First-principles data

formula, case, method, remark, "solute segregation energy, referenced to a substitutional site in bulk IrAl (negative values favour segregation) [eV]"
Ag substituting for Al at the Σ3 (111)[1-10] symmetric tilt grain boundary in CsCl-type IrAl, "substituting on the most open Al site, one solute atom per 0.62 nm²", r2SCAN, not checked against measurements, -0.52